First-principles data

At the r2SCAN+D3(BJ) level, LiH3SO (C2/m) shows a direction-averaged hole mass m_h (harmonic mean) of 1.598 m₀ and a maximum phonon frequency at Γ (simulation cell) of 3789 cm⁻¹.
At the TASK level, Na4OBrI (I4mm) (remark: doubtful) shows a direction-averaged hole mass m_h (harmonic mean) of 3.792 m₀.
At the PBEsol+SOC level, SrThI6 (R-3) shows a direction-averaged hole mass m_h (harmonic mean) of 1.003 m₀.
At the r2SCAN+D3(BJ) level, Y2GeBrCl (C2/m) (remark: doubtful: the gap is so narrow that the bands may be inverted) shows a direction-averaged hole mass m_h (harmonic mean) of 0.567 m₀.
At the GGA-PBEsol level, HgZn2CdTe4 (Pm) shows a direction-averaged hole mass m_h (harmonic mean) of 0.111 m₀, an isotropic shear modulus μ (Hill approximation) of 18.33 GPa, a Hill-averaged Young's modulus of 48.47 GPa, a maximum phonon frequency at Γ (simulation cell) of 179.8 cm⁻¹, an alloy formation enthalpy from the Pmm2 parent compounds HgZn3Te4 and HgCd3Te4 of 3.414 meV/atom and a Poisson's ratio (Hill) of 0.322.
According to GGA-PBEsol, Bi4TeSO12 (C222) (remark: doubtful: two programs disagree under PBEsol) has a direction-averaged hole mass m_h (harmonic mean) of 1.827 m₀.
According to WC, Na2YSbO4 (P2/m) has a direction-averaged hole mass m_h (harmonic mean) of 0.978 m₀.
According to GGA-PBEsol, LiCa2AgI6 (R3) (remark: doubtful) has a direction-averaged hole mass m_h (harmonic mean) of 3.350 m₀.
According to GGA-PBEsol, Ag2GaBSe4 (I-4) (remark: doubtful) has a direction-averaged hole mass m_h (harmonic mean) of 0.632 m₀.
According to GGA-PBEsol, Rb2PdTeSe (Imm2) (remark: doubtful) has a direction-averaged hole mass m_h (harmonic mean) of 0.913 m₀.
According to r²SCAN, Rb5AuO2Te (P4/mmm) (remark: doubtful) has a direction-averaged hole mass m_h (harmonic mean) of 2.217 m₀.
According to rev-vdW-DF2, BiGaO3 (Cm) has a direction-averaged hole mass m_h (harmonic mean) of 0.845 m₀.
According to r²SCAN, Y2SSe2 (C2/m) has a direction-averaged hole mass m_h (harmonic mean) of 0.506 m₀.
At the LDA (VWN) level, In2SeI4 (I4/mmm) shows a direction-averaged hole mass m_h (harmonic mean) of 0.381 m₀.
According to rev-vdW-DF2, InRhF6 (R-3) (remark: doubtful) has a direction-averaged hole mass m_h (harmonic mean) of 6.195 m₀.
At the GGA-PBEsol level, GaAl4As5 (I-4) shows a direction-averaged hole mass m_h (harmonic mean) of 0.205 m₀, an isotropic shear modulus μ (Hill approximation) of 40.14 GPa, a Hill-averaged Young's modulus of 101.5 GPa, a Poisson's ratio (Hill) of 0.264 and a Vickers hardness H_V from an empirical formula of 6.061 GPa.
According to TPSS, CaS2 (I4/mcm) has a direction-averaged hole mass m_h (harmonic mean) of 0.469 m₀.
According to r²SCAN, CsRbLiRhBr6 (P3m1) (remark: doubtful) has a direction-averaged hole mass m_h (harmonic mean) of 2.660 m₀.
At the r2SCAN+rVV10 level, Sn2Sb2Te5 (P-3m1) shows a direction-averaged hole mass m_h (harmonic mean) of 0.097 m₀.
According to AM05, Lu2Y2GaN5 (R-3m) (remark: doubtful: the gap is so narrow that the bands may be inverted) has a direction-averaged hole mass m_h (harmonic mean) of 0.460 m₀.
According to rVV10, MgThBr6 (P-31m) has a direction-averaged hole mass m_h (harmonic mean) of 1.550 m₀, an isotropic shear modulus μ (Hill approximation) of 5.32 GPa, a Hill-averaged Young's modulus of 14.18 GPa, a C11 of 22.85 GPa, a C12 of 6.71 GPa and a C13 of 4.10 GPa.
According to r2SCAN+D3(BJ), Te2As2S (R-3m) (remark: doubtful) has a direction-averaged hole mass m_h (harmonic mean) of 0.293 m₀.
According to r²SCAN, NaScCdCl6 (P3) (remark: doubtful) has a direction-averaged hole mass m_h (harmonic mean) of 2.110 m₀.
At the SCAN level, LaTiBiO6 (P312) (remark: doubtful) shows a direction-averaged hole mass m_h (harmonic mean) of 3.589 m₀.
According to GGA-PBEsol, PB3O6 (C2) has a direction-averaged hole mass m_h (harmonic mean) of 5.019 m₀.
At the BLYP+D3(BJ) level, Cd5S4Te (I-4) shows a direction-averaged hole mass m_h (harmonic mean) of 0.265 m₀.
According to DFT-LDA, rhombohedral perovskite KNbO3 (remark: doubtful) has a direction-averaged hole mass m_h (harmonic mean) of 1.427 m₀.
According to BEEF-vdW, Rb2SbF5 (Cmcm) (remark: doubtful) has a direction-averaged hole mass m_h (harmonic mean) of 7.987 m₀.
According to GGA-PBEsol, Ca2Zn4S2TeSe3 (C2) has a direction-averaged hole mass m_h (harmonic mean) of 0.958 m₀.
At the r²SCAN level, K2MgCl2I2 (I4/mmm) shows a direction-averaged hole mass m_h (harmonic mean) of 1.147 m₀.
At the r²SCAN level, CaZnOTe (P63mc) shows a direction-averaged hole mass m_h (harmonic mean) of 0.330 m₀.
According to SCAN+rVV10, Na4Br3F (Pm-3m) has a direction-averaged hole mass m_h (harmonic mean) of 1.272 m₀.